Computed values

When the (11-20) facet of YHfN<sub>2</sub> (space group R-3m, No. 166) (6.5 Å film) is calculated with r²SCAN+SOC, the specific surface energy is 2.56 J m⁻².

When the (10-11) facet of Au<sub>4</sub>In<sub>2</sub>Sb (space group R-3m, No. 166) (6.2 Å film) is calculated with r²SCAN, the specific surface energy is 0.52 J m⁻².

When the (0001) facet of Y<sub>2</sub>Pd<sub>6</sub>B (space group R-3m, No. 166) (4.6 Å film) is calculated with PET-MAD-S 1.6 (machine-learned potential) (remark: doubtful), the specific surface energy is 1.32 J m⁻².

We ran DFT-LDA on the (010) surface of MgCdSe2 (space group Cm) (6.4 Å film) (remark: doubtful: it includes the strain energy of another functional's geometry) and found that its specific surface energy is 0.57 J m⁻².